triclinic MnFe2Co2 (space group #2) by BEEF-vdW => density of electronic states g(E) within roughly 0.4 eV on either side of the Fermi level 0.989 states/eV per atom, spin polarization ratio near the Fermi energy 7.36 %, largest local magnetic moment (spin contribution) 2.550 μ_B
Co3NiP4 (space group Pm) by DFT (PBEsol) => density of electronic states g(E) within roughly 0.4 eV on either side of the Fermi level 0.538 states/eV per atom
monoclinic TaW3S2Se6 (space group #6), neutral Se-on-W antisite (site 2 of 3), 24 atoms/cell by rev-vdW-DF2 => density of electronic states g(E) within roughly 0.4 eV on either side of the Fermi level 0.217 states/eV per atom
MnWB4 (space group P21/m) by DFT (LDA) => density of electronic states g(E) within roughly 0.4 eV on either side of the Fermi level 0.480 states/eV per atom, largest local magnetic moment (spin contribution) 0.001 μ_B